DFT results

Compound, Symmetry, System, Method, Result
tantalum molybdenum selenide (TaMoSe4), C2/m, -, r2SCAN+D3(BJ), average distance from Ta to its 6 nearest neighbors 2.572 Å
anatase-type ZrO2(110) slab, -, thickness t = 4.2 Å, r2SCAN meta-GGA, average nearest-neighbor distance 1.973 Å; slab thickness between the outermost nuclei 2.930 Å; shortest interatomic distance d_min 1.936 Å